Relaxed structures from a DFT study of interstitial H near the interface of amorphous Al2O3 on monolayer WSe2

They can include metastable forms and reference structures, such as a clean host or a free molecule. Learned potentials proposed many of the starting structures, and made any amorphous part.

A periodic cell (Al64H9O100Se32W16, charge -1), relaxed in r2SCAN+rVV10:
221
Lattice="13.1978 0 0 0 11.4296 0 0 0 19.3007" pbc="T T T"
Se 3.972 0.997 1.541
Se 7.284 1.007 1.542
Se 5.628 3.844 1.547
Se 3.978 6.686 1.514
Se 7.29 6.695 1.536
Se 2.318 9.567 1.527
Se 5.627 9.569 1.511
Se 8.934 9.571 1.541
Se 0.692 0.98 1.591
Se 10.58 1.006 1.58
Se 2.316 3.844 1.552
Se 8.921 3.868 1.589
Se 12.208 3.885 1.622
Se 0.66 6.708 1.566
Se 10.571 6.726 1.59
Se 12.217 9.579 1.558
W 2.344 0.032 3.221
W 5.627 0.043 3.197
W 8.917 0.042 3.219
W 12.229 0.041 3.242
W 0.684 2.902 3.247
W 3.973 2.899 3.219
W 7.271 2.901 3.231
W 2.337 5.751 3.208
W 5.627 5.756 3.203
W 8.92 5.768 3.248
W 0.677 8.624 3.213
W 3.979 8.597 3.171
W 7.268 8.609 3.187
W 10.573 8.627 3.236
W 10.562 2.906 3.257
W 12.214 5.776 3.263
Se 5.61 9.558 4.844
Se 0.695 0.987 4.892
Se 3.99 0.99 4.884
Se 7.263 0.988 4.886
Se 10.56 0.985 4.903
Se 2.337 3.857 4.9
Se 5.618 3.858 4.888
Se 8.905 3.855 4.918
Se 12.225 3.856 4.925
Se 0.697 6.717 4.877
Se 3.983 6.709 4.861
Se 7.255 6.726 4.884
Se 10.562 6.734 4.923
Se 2.357 9.54 4.857
Se 8.891 9.559 4.865
Se 12.232 9.57 4.901
H 1.399 7.501 7.039
H 1.691 11.139 7.134
H 9.531 6.204 7.491
O 12.322 0.552 7.674
H 7.437 8.399 7.815
O 6.969 9.254 7.805
O 9.703 10.249 7.776
O 1.458 10.488 7.807
O 1.39 2.181 7.885
O 9.44 5.375 7.968
O 1.323 7.556 8.005
Al 10.61 0.385 8.093
O 4.221 7.447 8.128
O 6.586 0.358 8.23
O 6.875 6.099 8.186
O 9.076 1.11 8.261
O 4.282 1.896 8.384
Al 12.959 2.135 8.44
O 11.63 3.191 8.35
O 7.061 3.354 8.358
O 12.009 5.963 8.371
O 12.122 8.924 8.361
Al 8.014 10.825 8.368
O 4.394 4.702 8.544
Al 5.311 8.881 8.509
O 4.202 10.242 8.584
Al 12.986 10.527 8.593
Al 5.364 3.257 8.731
Al 12.861 7.344 8.75
Al 10.896 4.693 8.876
Al 7.931 4.924 8.876
Al 5.365 6.264 8.942
Al 5.046 0.359 8.953
Al 2.602 1.967 9.053
Al 2.729 7.261 9.055
Al 10.553 9.405 9.071
Al 8.246 2.307 9.167
Al 2.434 10.217 9.356
O 9.299 3.664 9.604
O 11.342 10.995 9.654
O 2.318 5.789 9.898
O 5.908 7.977 9.862
O 9.713 8.158 9.871
O 2.687 0.425 9.979
O 0.71 10.041 10.028
O 8.327 10.441 10.108
O 13.141 1.682 10.201
Al 3.617 4.544 10.221
O 2.862 8.61 10.214
O 2.449 3.132 10.4
O 5.219 3.352 10.549
O 0.133 7.376 10.485
O 5.098 0.544 10.69
O 7.653 1.687 10.667
O 7.569 4.978 10.717
O 10.608 5.46 10.681
O 4.913 5.87 10.694
Al 11.935 0.691 11.149
Al 8.488 8.92 11.132
O 0.053 4.413 11.242
Al 1.018 5.928 11.156
Al 9.181 4.391 11.335
Al 10.652 7.21 11.283
Al 13.16 9.159 11.38
Al 8.505 0.246 11.452
Al 0.899 2.738 11.484
Al 5.734 7.607 11.545
Al 3.507 0.507 11.62
O 10.203 0.9 11.639
Al 6.036 1.768 11.617
Al 6.004 4.688 11.676
O 11.425 8.817 11.662
O 9.051 7.416 11.992
Al 2.958 8.572 12.013
O 6.875 8.898 12.042
O 10.437 3.442 12.197
Al 11.724 4.689 12.162
O 12.593 10.783 12.248
O 3.585 10.269 12.367
O 1.85 0.932 12.509
O 2.021 6.184 12.532
O 9.063 10.062 12.48
O 7.029 0.363 12.591
O 12.556 1.805 12.613
O 11.673 6.45 12.638
O 1.276 8.816 12.555
O 4.311 1.752 12.73
O 6.534 3.228 12.688
O 6.431 6.331 12.701
O 4.365 7.75 12.672
O 1.807 3.407 13.02
O 4.516 4.757 13.096
Al 10.829 9.983 13.051
Al 10.549 1.873 13.215
O 8.748 5.092 13.193
Al 8.088 6.728 13.21
Al 0.309 0.471 13.479
Al 7.357 9.681 13.608
Al 2.78 1.882 13.817
O 8.716 2.208 13.799
O 12.267 4.272 13.805
Al 2.696 5.095 13.765
Al 5.004 6.484 13.907
O 10.797 0.052 14.045
Al 5.29 3.261 14.031
Al 7.48 1.027 14.145
Al 3.966 10.305 14.091
Al 0.519 3.494 14.319
Al 8.179 3.844 14.282
Al 11.818 7.049 14.265
Al 1.183 8.932 14.298
O 7.922 8.058 14.363
O 11.011 8.68 14.359
O 5.607 9.94 14.596
O 0.496 10.511 14.698
O 3.326 0.367 14.828
O 0.948 1.819 14.835
O 2.896 9.033 14.807
O 7.935 10.899 14.807
O 11.023 2.282 14.926
O 3.644 3.087 14.883
O 3.598 6.166 14.936
O 0.219 7.591 14.948
O 6.125 1.799 14.983
O 6.584 4.304 14.998
O 1.452 4.819 15.056
Al 11.235 4.009 15.271
O 11.079 5.9 15.407
O 5.846 7.002 15.489
Al 10.685 0.66 15.737
O 9.38 4.05 15.787
Al 7.596 7.638 16.089
Al 10.619 8.983 16.107
O 12.738 3.601 16.241
Al 5.815 10.143 16.377
O 12.301 0.542 16.536
O 8.995 1.214 16.454
Al 4.49 6.334 16.53
O 9.974 10.505 16.536
Al 0.232 10.572 16.529
Al 3.231 0.396 16.6
Al 3.484 3.299 16.631
O 7.954 5.938 16.645
Al 9.731 6.002 16.619
O 9.489 7.765 16.563
Al 3.062 8.852 16.62
Al 8.271 10.933 16.551
Al 0.396 1.886 16.693
Al 0.842 4.746 16.691
Al 6.062 1.786 16.756
Al 6.539 4.823 16.771
Al 0.221 7.777 16.77
O 7.234 9.23 16.828
O 4.644 4.548 16.9
O 12.198 9.064 16.89
O 4.107 10.281 16.93
O 1.379 9.136 16.958
O 6.61 0.16 17.098
O 1.543 0.428 17.078
O 4.284 1.758 17.149
Al 8.928 2.826 17.061
O 1.835 3.325 17.24
O 7.14 3.127 17.351
O 3.615 7.487 17.422
O 0.363 6.213 17.458
H 5.944 6.083 17.814
O 10.564 5.472 18.078
H 11.494 5.739 18.102
O 10.223 2.916 18.224
H 11.778 2.355 18.317
O 12.77 2.163 18.408
H 10.44 3.877 18.358
H 13.131 2.892 18.931

A periodic cell (Al64H9O100Se32W16, charge +1), relaxed in r2SCAN+rVV10:
221
Lattice="13.1978 0 0 0 11.4296 0 0 0 19.3007" pbc="T T T"
Se 3.965 6.632 1.541
Se 5.619 9.521 1.534
Se 0.682 0.928 1.623
Se 3.963 0.944 1.566
Se 7.282 0.956 1.573
Se 10.579 0.955 1.619
Se 2.307 3.79 1.581
Se 5.622 3.785 1.576
Se 8.919 3.813 1.625
Se 7.287 6.639 1.567
Se 0.65 6.655 1.599
Se 10.569 6.687 1.645
Se 2.308 9.514 1.555
Se 8.935 9.526 1.572
Se 12.211 9.53 1.594
Se 12.203 3.833 1.659
W 3.965 2.845 3.245
W 2.329 5.697 3.236
W 5.616 5.7 3.227
W 3.973 8.545 3.194
W 0.671 8.57 3.244
W 7.262 8.565 3.207
W 2.339 11.409 3.247
W 5.62 11.422 3.221
W 7.266 2.848 3.262
W 0.68 2.85 3.28
W 10.559 2.855 3.295
W 8.917 5.713 3.281
W 12.212 5.724 3.302
W 10.568 8.585 3.276
W 8.911 11.421 3.252
W 12.227 11.419 3.278
Se 0.697 0.936 4.922
Se 3.984 0.938 4.91
Se 7.253 0.935 4.915
Se 10.556 0.932 4.938
Se 2.333 3.806 4.931
Se 5.608 3.806 4.914
Se 0.695 6.663 4.912
Se 3.976 6.656 4.884
Se 7.245 6.678 4.901
Se 2.354 9.487 4.883
Se 5.601 9.505 4.864
Se 8.878 9.508 4.896
Se 12.232 9.52 4.937
Se 8.898 3.804 4.952
Se 12.223 3.804 4.961
Se 10.557 6.686 4.956
H 1.417 7.601 7.027
H 1.726 11.155 7.12
H 9.553 6.248 7.436
O 12.355 0.579 7.681
H 7.458 8.503 7.724
O 6.973 9.344 7.793
O 9.714 10.267 7.761
O 1.491 10.531 7.818
O 1.405 2.22 7.911
O 9.462 5.432 7.935
Al 10.636 0.404 8.043
O 1.333 7.626 7.994
O 6.868 6.109 8.136
O 4.226 7.485 8.109
O 9.103 1.123 8.228
O 6.63 0.457 8.33
O 11.651 3.213 8.341
O 7.064 3.377 8.307
O 12.046 5.989 8.335
O 12.14 8.962 8.342
O 4.284 1.91 8.394
Al 12.975 2.16 8.45
Al 8.04 10.873 8.366
O 4.387 4.711 8.524
Al 5.326 8.914 8.486
O 4.231 10.283 8.604
Al 13.012 10.552 8.585
Al 5.371 3.273 8.687
Al 12.872 7.382 8.717
Al 10.925 4.727 8.812
Al 7.945 4.942 8.798
Al 5.362 6.284 8.885
Al 5.058 0.393 8.982
Al 2.734 7.314 9.034
Al 10.573 9.436 9.045
Al 2.614 1.989 9.069
Al 8.238 2.312 9.1
Al 2.452 10.262 9.361
O 9.306 3.682 9.517
O 11.354 11.019 9.649
O 5.934 7.991 9.826
O 2.299 5.833 9.858
O 9.771 8.191 9.885
O 2.699 0.46 10.019
O 0.726 10.068 10.029
O 8.357 10.459 10.111
O 13.148 1.715 10.231
Al 3.585 4.595 10.175
O 2.889 8.652 10.21
O 2.472 3.164 10.423
O 5.291 3.344 10.523
O 0.105 7.406 10.472
O 10.639 5.474 10.649
O 4.906 5.884 10.648
O 5.092 0.59 10.73
O 7.729 1.731 10.66
O 7.597 4.994 10.666
Al 11.94 0.694 11.143
Al 0.993 5.955 11.114
Al 8.522 8.933 11.119
O 0.054 4.424 11.249
Al 9.232 4.397 11.211
Al 10.691 7.225 11.277
Al 8.541 0.258 11.445
Al 13.175 9.184 11.378
Al 6.123 1.787 11.533
Al 0.907 2.773 11.481
Al 5.745 7.637 11.501
Al 6.015 4.718 11.566
Al 3.509 0.566 11.661
O 10.223 0.89 11.673
O 11.453 8.821 11.729
O 9.078 7.428 11.983
Al 2.99 8.639 11.997
O 6.893 8.898 12.032
O 10.416 3.439 12.158
Al 11.716 4.68 12.156
O 12.614 10.803 12.249
O 3.612 10.321 12.411
O 1.998 6.184 12.489
O 1.311 8.849 12.549
O 9.058 10.06 12.505
O 7.045 0.399 12.566
O 1.859 0.958 12.551
O 6.436 6.32 12.643
O 11.681 6.433 12.644
O 4.376 7.756 12.638
O 12.528 1.811 12.662
O 6.569 3.267 12.658
O 4.296 1.85 12.8
O 4.499 4.734 13.045
O 1.791 3.424 13.051
Al 10.826 9.979 13.076
Al 10.577 1.89 13.227
O 8.749 5.088 13.168
Al 8.097 6.722 13.165
Al 0.3 0.472 13.477
Al 7.379 9.655 13.597
Al 2.624 5.088 13.707
O 8.702 2.191 13.81
O 12.218 4.234 13.81
Al 4.992 6.424 13.791
Al 2.72 1.912 13.895
Al 5.158 3.164 13.909
Al 7.902 3.745 13.851
O 10.803 0.051 14.076
Al 7.482 0.983 14.148
Al 3.96 10.349 14.14
Al 11.876 7.069 14.248
Al 1.202 8.967 14.287
Al 0.491 3.513 14.351
O 7.881 8.019 14.362
O 10.958 8.638 14.377
O 5.584 9.921 14.648
O 0.485 10.525 14.716
O 3.563 6.192 14.828
O 7.921 10.867 14.815
O 3.338 0.425 14.877
O 0.949 1.836 14.861
O 6.12 1.796 14.947
O 6.593 4.306 14.912
O 0.254 7.631 14.934
O 2.889 9.085 14.864
O 10.921 2.312 14.998
O 3.643 3.16 14.954
O 1.415 4.867 15.042
Al 11.245 4.022 15.309
O 11.269 5.937 15.481
O 5.891 6.845 15.482
Al 10.651 0.626 15.759
O 9.457 4.282 16.066
Al 7.515 7.639 16.079
Al 10.536 8.877 16.111
O 12.779 3.582 16.241
Al 4.379 6.4 16.346
Al 5.765 10.125 16.427
O 8.993 1.187 16.479
O 9.356 7.559 16.506
O 9.912 10.409 16.545
Al 0.2 10.56 16.544
O 12.259 0.516 16.557
Al 6.52 4.626 16.618
Al 8.244 10.913 16.567
Al 3.217 0.481 16.65
Al 6.072 1.733 16.723
Al 0.339 1.856 16.692
Al 3.564 3.412 16.709
Al 0.866 4.77 16.706
Al 9.975 5.921 16.694
Al 3.026 8.946 16.682
Al 0.2 7.77 16.763
O 12.122 8.986 16.884
O 7.18 9.186 16.853
O 4.761 4.743 17.004
O 1.334 9.148 17.017
O 4.074 10.363 16.992
O 6.6 0.128 17.103
O 1.518 0.46 17.088
Al 8.989 2.826 17.057
O 4.324 1.839 17.174
O 7.151 3.078 17.286
O 1.94 3.479 17.306
O 7.48 6.009 17.274
O 3.78 7.598 17.362
O 0.429 6.239 17.476
O 10.657 5.511 18.229
H 7.566 6.162 18.233
O 10.249 2.856 18.266
O 12.81 2.157 18.415
H 11.812 2.334 18.372
H 11.547 5.843 18.409
H 10.474 3.793 18.466
H 13.195 2.856 18.961

A periodic cell (Al64H9O100Se32W16, charge +1), relaxed in r2SCAN+rVV10:
221
Lattice="13.1978 0 0 0 11.4296 0 0 0 19.3007" pbc="T T T"
Se 0.597 0.757 1.631
Se 3.888 0.768 1.589
Se 7.201 0.78 1.602
Se 10.496 0.786 1.634
Se 2.229 3.618 1.6
Se 5.544 3.615 1.602
Se 8.836 3.637 1.641
Se 0.571 6.478 1.609
Se 3.888 6.46 1.567
Se 7.202 6.47 1.587
Se 2.231 9.336 1.581
Se 5.541 9.343 1.567
Se 8.85 9.35 1.594
Se 12.134 9.353 1.607
Se 12.113 3.665 1.684
Se 10.489 6.506 1.654
W 3.893 8.367 3.225
W 7.185 8.385 3.238
W 0.598 2.677 3.293
W 3.885 2.671 3.265
W 7.188 2.675 3.287
W 10.476 2.684 3.315
W 2.243 5.527 3.256
W 5.538 5.529 3.253
W 8.833 5.54 3.295
W 12.137 5.555 3.318
W 0.588 8.385 3.261
W 10.49 8.409 3.287
W 2.255 11.237 3.264
W 5.54 11.245 3.251
W 8.835 11.246 3.277
W 12.148 11.246 3.291
Se 0.617 0.766 4.933
Se 3.9 0.765 4.931
Se 7.178 0.76 4.94
Se 2.251 3.634 4.945
Se 5.527 3.632 4.937
Se 0.61 6.484 4.942
Se 3.892 6.478 4.912
Se 7.17 6.499 4.927
Se 2.265 9.312 4.902
Se 5.522 9.327 4.895
Se 8.811 9.331 4.921
Se 12.152 9.343 4.95
Se 10.485 0.763 4.956
Se 8.82 3.636 4.974
Se 12.145 3.634 4.976
Se 10.48 6.514 4.962
H 1.478 8.137 7.093
H 1.755 11.165 7.135
H 9.553 6.293 7.41
O 12.38 0.622 7.713
H 7.504 8.626 7.69
O 6.999 9.449 7.81
O 9.748 10.305 7.794
O 1.522 10.553 7.847
O 1.42 2.234 7.928
O 9.469 5.471 7.899
Al 10.661 0.439 8.043
O 1.362 7.707 7.954
O 6.876 6.142 8.098
O 4.258 7.546 8.1
O 9.142 1.171 8.237
O 7.063 3.406 8.282
O 12.054 6.06 8.313
O 6.703 0.575 8.421
O 4.313 1.938 8.389
O 11.688 3.275 8.375
O 12.169 9.037 8.386
Al 8.086 10.939 8.398
Al 12.993 2.203 8.478
O 4.399 4.755 8.507
Al 5.363 8.96 8.49
O 4.283 10.34 8.624
Al 13.042 10.617 8.632
Al 5.378 3.317 8.676
Al 12.902 7.443 8.681
Al 10.934 4.789 8.781
Al 7.949 4.966 8.753
Al 5.384 6.325 8.868
Al 5.104 0.447 9.016
Al 2.753 7.373 9.002
Al 2.651 2.026 9.064
Al 8.206 2.32 9.096
Al 10.595 9.49 9.103
Al 2.493 10.316 9.389
O 9.278 3.722 9.479
O 11.363 11.09 9.7
O 2.304 5.881 9.794
O 5.979 8.028 9.821
O 9.747 8.217 9.857
O 2.754 0.512 10.036
O 0.758 10.157 10.082
O 8.409 10.509 10.142
Al 3.596 4.657 10.153
O 2.914 8.697 10.202
O 13.17 1.737 10.261
O 2.497 3.217 10.402
O 0.161 7.457 10.433
O 5.314 3.376 10.505
O 7.58 5.055 10.626
O 10.64 5.525 10.594
O 4.913 5.933 10.629
O 7.812 1.758 10.713
O 5.151 0.618 10.765
Al 1.015 5.994 11.066
Al 8.529 8.953 11.113
Al 11.983 0.692 11.201
O 0.083 4.454 11.209
Al 9.207 4.464 11.155
Al 10.697 7.252 11.237
Al 0.958 2.821 11.447
Al 0.012 9.186 11.371
Al 8.588 0.271 11.51
Al 5.766 7.664 11.495
Al 6.19 1.81 11.566
Al 6.016 4.747 11.553
O 11.47 8.852 11.621
Al 3.56 0.602 11.682
O 10.289 0.833 11.886
O 10.445 3.487 12.005
O 9.097 7.445 11.966
Al 3.009 8.675 11.989
O 6.913 8.926 12.039
Al 11.736 4.73 12.076
O 12.602 10.794 12.339
O 2.035 6.198 12.428
O 3.639 10.349 12.414
O 9.093 10.056 12.523
O 7.111 0.405 12.633
O 1.901 0.98 12.555
O 6.599 3.296 12.64
O 6.442 6.348 12.64
O 11.751 6.452 12.577
O 4.385 7.785 12.623
O 1.334 8.864 12.552
O 12.552 1.814 12.687
O 4.326 1.887 12.812
O 1.792 3.444 13.024
O 4.504 4.758 12.998
Al 10.605 2.121 13.135
O 8.766 5.094 13.099
Al 8.114 6.735 13.143
Al 10.866 9.897 13.066
Al 0.379 0.495 13.494
Al 7.408 9.699 13.598
O 8.761 2.244 13.742
Al 2.598 5.096 13.668
O 12.139 4.197 13.756
Al 4.957 6.44 13.762
Al 2.756 1.949 13.903
Al 5.196 3.215 13.903
Al 7.928 3.781 13.86
Al 3.984 10.368 14.146
Al 7.594 1.009 14.217
Al 11.862 6.981 14.242
O 10.921 8.468 14.245
Al 0.45 3.517 14.301
Al 1.22 8.982 14.294
O 7.924 8.022 14.359
O 5.623 9.967 14.639
O 10.853 10.87 14.585
O 0.598 10.585 14.724
O 6.555 4.343 14.845
O 3.523 6.164 14.806
O 3.387 0.458 14.878
O 0.997 1.881 14.856
O 10.999 2.187 14.896
O 3.668 3.211 14.941
O 1.32 4.923 14.95
O 0.233 7.652 14.914
O 2.92 9.092 14.865
O 7.989 10.852 14.863
O 6.199 1.832 14.953
Al 11.196 3.983 15.297
O 11.09 5.883 15.403
O 5.774 6.959 15.42
Al 10.681 9.337 15.807
Al 10.692 0.655 15.875
O 9.432 4.137 15.91
Al 7.367 7.646 15.991
O 12.76 3.605 16.201
Al 4.334 6.419 16.322
O 8.961 1.241 16.381
Al 5.789 10.166 16.421
Al 6.639 4.738 16.54
Al 0.261 10.646 16.543
O 12.329 0.623 16.618
Al 0.827 4.852 16.633
Al 9.706 5.932 16.578
O 9.633 7.853 16.573
Al 8.259 10.941 16.632
Al 3.274 0.525 16.65
Al 6.11 1.794 16.726
Al 0.414 1.935 16.697
Al 3.618 3.488 16.696
O 7.836 6.059 16.736
Al 0.166 7.879 16.732
Al 3.046 8.97 16.692
O 12.204 9.22 16.719
O 7.158 9.168 16.855
O 9.896 10.485 16.901
O 4.851 4.807 16.974
O 1.366 9.195 17.032
O 4.103 10.387 16.989
O 6.615 0.168 17.12
O 1.585 0.536 17.093
Al 8.97 2.841 17.056
O 4.359 1.902 17.166
O 1.968 3.605 17.234
O 7.17 3.16 17.276
O 0.325 6.309 17.398
O 3.733 7.586 17.369
H 9.513 8.153 17.488
O 10.438 5.539 18.116
O 10.275 2.861 18.214
H 11.342 5.857 18.23
O 12.955 2.276 18.435
H 11.963 2.414 18.419
H 10.446 3.814 18.409
H 0.149 2.971 18.982

A periodic cell (Al64H9O100Se32W16, charge +1), relaxed in r2SCAN+rVV10:
221
Lattice="13.1978 0 0 0 11.4296 0 0 0 19.3007" pbc="T T T"
Se 0.536 0.823 1.631
Se 3.821 0.842 1.582
Se 7.136 0.857 1.593
Se 10.432 0.86 1.629
Se 2.162 3.69 1.593
Se 5.477 3.688 1.595
Se 8.772 3.712 1.637
Se 0.5 6.549 1.602
Se 3.82 6.529 1.558
Se 7.135 6.542 1.582
Se 10.418 6.58 1.649
Se 2.163 9.407 1.571
Se 5.478 9.417 1.557
Se 8.784 9.425 1.588
Se 12.066 9.425 1.601
Se 12.053 3.733 1.673
W 2.174 5.598 3.248
W 5.47 5.602 3.246
W 3.827 8.438 3.212
W 7.118 8.458 3.232
W 5.476 11.321 3.241
W 0.533 2.748 3.288
W 3.819 2.743 3.26
W 7.122 2.749 3.279
W 10.413 2.757 3.308
W 8.766 5.615 3.293
W 12.067 5.625 3.31
W 0.52 8.457 3.253
W 10.423 8.481 3.282
W 2.193 11.306 3.258
W 8.769 11.322 3.269
W 12.083 11.316 3.286
Se 0.554 0.835 4.926
Se 3.836 0.837 4.925
Se 7.111 0.836 4.932
Se 2.184 3.707 4.939
Se 5.462 3.705 4.931
Se 0.54 6.556 4.933
Se 3.823 6.551 4.902
Se 7.1 6.574 4.924
Se 2.201 9.378 4.891
Se 5.456 9.402 4.885
Se 8.743 9.406 4.911
Se 12.086 9.415 4.943
Se 10.42 0.835 4.95
Se 8.755 3.707 4.967
Se 12.08 3.706 4.971
Se 10.412 6.586 4.961
H 1.459 8.13 7.115
H 1.761 11.172 7.139
H 9.577 6.229 7.432
O 12.378 0.594 7.673
H 7.491 8.507 7.717
O 7.005 9.346 7.798
O 9.741 10.272 7.751
O 1.521 10.53 7.82
O 1.442 2.197 7.897
Al 10.658 0.411 8.022
O 9.491 5.425 7.951
O 1.362 7.673 7.964
O 6.897 6.103 8.139
O 4.26 7.487 8.085
O 9.131 1.127 8.248
O 6.658 0.448 8.341
O 11.693 3.235 8.346
O 7.104 3.37 8.322
O 12.075 6.007 8.339
O 12.175 8.985 8.327
O 4.316 1.904 8.398
Al 13.008 2.172 8.434
Al 8.072 10.877 8.372
O 4.418 4.701 8.513
Al 5.355 8.913 8.475
O 4.255 10.279 8.605
Al 13.037 10.576 8.594
Al 5.406 3.265 8.691
Al 12.903 7.405 8.696
Al 10.961 4.743 8.827
Al 7.973 4.94 8.809
Al 5.388 6.281 8.881
Al 5.085 0.386 8.988
Al 2.762 7.334 8.995
Al 10.606 9.449 9.038
Al 2.644 1.99 9.069
Al 8.278 2.317 9.131
Al 2.482 10.266 9.376
O 9.345 3.684 9.547
O 11.391 11.03 9.641
O 2.295 5.851 9.793
O 5.946 7.981 9.817
O 9.818 8.198 9.884
O 2.737 0.465 10.026
O 0.754 10.089 10.037
Al 3.583 4.62 10.141
O 8.42 10.461 10.113
O 13.189 1.727 10.213
O 2.91 8.646 10.204
O 2.489 3.186 10.404
O 5.34 3.32 10.521
O 0.116 7.428 10.462
O 4.912 5.867 10.637
O 5.133 0.566 10.737
O 7.761 1.711 10.683
O 7.622 5 10.667
O 10.674 5.498 10.66
Al 11.993 0.705 11.13
Al 1.017 5.98 11.079
Al 8.578 8.939 11.117
Al 9.263 4.425 11.229
O 0.078 4.457 11.245
Al 10.74 7.253 11.279
Al 8.597 0.259 11.448
Al 0.009 9.201 11.384
Al 6.138 1.791 11.53
Al 0.916 2.805 11.474
Al 5.782 7.648 11.496
Al 6.035 4.705 11.565
Al 3.553 0.55 11.668
O 10.281 0.905 11.669
O 11.482 8.863 11.727
O 9.126 7.444 11.992
Al 3.007 8.605 11.993
O 6.945 8.898 12.011
O 10.466 3.472 12.17
Al 11.751 4.733 12.17
O 12.663 10.832 12.258
O 2.069 6.204 12.426
O 3.65 10.298 12.399
O 9.104 10.073 12.522
O 7.098 0.319 12.583
O 1.931 0.943 12.57
O 12.622 1.856 12.639
O 6.463 6.322 12.618
O 4.416 7.76 12.631
O 1.335 8.85 12.557
O 6.627 3.239 12.654
O 11.707 6.486 12.655
O 4.367 1.84 12.798
O 1.832 3.435 13.032
O 4.546 4.721 13.031
Al 8.116 6.733 13.145
Al 10.88 10.009 13.088
Al 10.631 1.926 13.205
O 8.763 5.095 13.156
Al 0.37 0.495 13.475
Al 7.433 9.684 13.562
Al 2.648 5.096 13.668
O 8.76 2.161 13.786
O 12.274 4.332 13.823
Al 5.014 6.413 13.768
Al 2.779 1.921 13.894
Al 5.23 3.166 13.921
Al 7.972 3.729 13.868
O 10.858 0.087 14.079
Al 7.53 0.967 14.13
Al 4 10.337 14.122
Al 0.513 3.522 14.34
Al 11.854 7.097 14.283
Al 1.229 8.976 14.298
O 7.88 8.033 14.353
O 10.997 8.705 14.399
O 5.645 9.922 14.631
O 0.542 10.553 14.723
O 3.571 6.189 14.795
O 3.404 0.418 14.871
O 1.023 1.862 14.862
O 11.067 2.367 14.922
O 6.593 4.21 14.884
O 0.261 7.65 14.945
O 2.932 9.084 14.858
O 7.955 10.846 14.884
O 6.184 1.713 14.985
O 3.716 3.136 14.959
O 1.465 4.87 15.016
Al 11.275 4.103 15.318
O 5.888 6.805 15.41
O 11.151 6.004 15.492
Al 10.816 0.749 15.728
O 9.515 4.215 15.973
Al 7.547 7.479 16.021
Al 10.589 8.96 16.142
O 12.828 3.629 16.239
Al 4.404 6.381 16.31
O 9.146 1.345 16.428
Al 5.817 10.178 16.373
O 9.363 7.745 16.53
Al 8.445 11.194 16.532
Al 3.288 0.491 16.641
O 12.369 0.594 16.572
Al 6.632 4.656 16.571
O 10.011 10.52 16.602
Al 0.275 10.604 16.555
Al 0.466 1.93 16.713
Al 3.651 3.411 16.707
Al 0.927 4.8 16.68
Al 9.724 5.966 16.69
Al 3.089 8.946 16.674
Al 6.16 1.728 16.756
Al 0.239 7.81 16.771
O 7.808 5.915 16.897
O 12.192 9.066 16.895
O 4.845 4.747 16.987
O 6.844 8.86 17.024
O 1.401 9.174 17.012
O 4.153 10.374 16.98
O 6.761 0.081 17.137
O 1.605 0.49 17.102
Al 9.055 2.932 17.108
O 4.413 1.827 17.189
O 7.214 3.082 17.299
O 1.998 3.467 17.261
O 3.819 7.579 17.339
O 0.49 6.266 17.454
H 6.928 8.773 17.986
O 10.559 5.567 18.179
H 11.471 5.875 18.25
O 10.31 2.938 18.314
O 12.92 2.239 18.431
H 11.929 2.427 18.398
H 10.51 3.892 18.489
H 0.124 2.912 18.997
